Q: What does DFT-r2SCAN give for Ti2Zr3Si3 (#62)?
A: The shear modulus is 81 GPa and the Young's modulus is 203 GPa.